Simulation summary

We ran HSEsol on Ag8CuSn2 [#12] and found that its theoretical energy gap is 0.00 eV. We ran r2SCAN on substitutional Cd on the Ag site (Cd_{Ag}) in Ag3AsO4 [#218] (sublattice concentration 1/12) and found that its ⟨d⟩ from the doped site to its 4 NNs is 2.227 angstrom and its atomic volume change ΔΩ/Ω0 is 0.690 %.